Computed values

## WO3 (amorphous, OH: 4.1 nm⁻², W native oxide model) vs SiO2 (amorphous, OH: 4.1 nm⁻²), initial uptake of MoOF4 with no inhibitor, P_prec = 10 Pa
transition-state theory on rev-vdW-DF2//r2SCAN+rVV10 (no better than guessing on published processes) results
remark: this method missed its lab check on sticking probabilities; first steps on ideal surfaces, not a film's selectivity; one patch of a glass that a learned potential made; the slab has a lower form; this approach missed its lab check on selectivity; uptake on oxidised W may be too high
log10 of the uptake rate on oxidised W over that on SiO2 (250 °C): -0.6
log10 of the uptake rate on oxidised W over that on SiO2 (400 °C): -0.1
log10 of the uptake rate on oxidised W over that on SiO2 (550 °C): 0.2